First-principles data

GaAlAsN [R3m] by HSE06 (remark: doubtful: it includes the strain energy of another functional's geometry) => formation energy from the elements -0.3 eV atom⁻¹
ordered Ta$_{0.75}$Nb$_{0.25}$AsSe [#6] by r2SCAN+rVV10 => formation energy from the elements -0.5 eV atom⁻¹